Cs2NbBr2I4 [I4/mmm], substitutional Ta impurity at the Nb site, substituted fraction x = 1/4
functional: DFT-HSE06
DOS near EF (about ±0.4 eV): 0.335 states/eV per atom